Q: What does r2SCAN+rVV10 give for the etch step (*O)GeF3 + HF(g) → *OH + GeF4(g) (HF breaking the last Ge-O back bond; once the site has reacted with 2 HF; Ge in place of the reacting Si atom; the site also has a dative bond to *OH) on (101)-oriented α-cristobalite SiO<sub>2</sub> with 4.9 single surface silanol groups per square nanometer (cell area 1.63 nm²) (remark: this method missed its lab check on barriers; the reference surface relaxed to a lower form; the saddle covers only part of the step)?
A: The barrier height ΔE‡ above the adsorbed pre-reaction complex is 0.76 eV, the TS energy relative to isolated reactants is 0.21 eV and the effective barrier (largest energy rise from an earlier to a later state along the pathway, including desorption) is 1.01 eV.